At the r2SCAN+rVV10 level, Y3O3BrF2 (P-3m1) shows a ΔE_f of -3.88 eV atom⁻¹.

At the r2SCAN meta-GGA level, GaZrF7 (P21) shows a ΔE_f of -3.52 eV atom⁻¹.

According to r2SCAN+rVV10, ordered Mg0.25Zn0.75Se (I-42m) has a ΔE_f of -0.97 eV atom⁻¹.

At the r2SCAN meta-GGA level, yttrium rhodium silicide (Y2Rh2Si) (C2/c) shows a ΔE_f of -0.99 eV atom⁻¹.